First-principles data

| crystal | system | functional | remark | result |
|---|---|---|---|---|
| the gas-phase protolysis ZrCl4 + (CH3)3CNH2 → Zr((CH3)3CNH)Cl3 + HCl | - | ωB97X-D3(BJ) | - | molar reaction entropy ΔrS at T = 298 K and p = 1 bar -11.3 J/(mol K); zero-point vibrational energy contribution to the heat of reaction -14.0 kJ mol⁻¹ |
| zinc-blende GaP | Nb replacing Ga, under the most favourable growth conditions for the dopant, Δμ_Nb = -1.22 eV and Δμ_Ga = -0.06 eV relative to the elemental phases | r2SCAN with HSE06 band edges | the defect may not keep this charge in a larger cell; not checked against measurements | formation energy at the VBM for charge state -2 7.09 eV; formation energy at the VBM for charge state -3 10.06 eV |
| wurtzite-structure GaN containing 12.5 at.% beryllium and 12.5 at.% germanium relative to total cations | 0 GPa, Ga36Be6Ge6N48 quasirandom supercell, single configuration, one polar domain | HSE06 hybrid DFT | the same calculation in r2SCAN+rVV10 missed its lab check | piezoelectric charge coefficient (d33) 2.0 pm/V; piezoelectric charge coefficient (d31) -1.1 pm/V; piezoelectric charge coefficient (d15) -2.3 pm/V; effective piezoelectric coefficient d33,f of a clamped film along c 1.52 pm/V |
| SiHCl2 adsorbed on a silicon-terminated Mo3Si(110) slab precovered with 5.9 iodine atoms per nm² | cell cross-section 1.35 nm^2 | rev-vdW-DF2 | this method missed its lab check on clean surfaces; an adsorbed state may be short-lived | E_form (ref. HCl(g), SiH4(g), H2(g)) -0.92 eV; shift in adsorption energy vs. the clean surface (positive if weaker) 1.93 eV |